Simulation summary

Q: What does DFT (r2SCAN) give for a neutral vacancy on the Y sublattice in YHfGe (P4/nmm) (24 atoms per supercell)?
A: The D(E) averaged from about 0.4 eV below to about 0.4 eV above E_F is 0.749 states/eV per atom.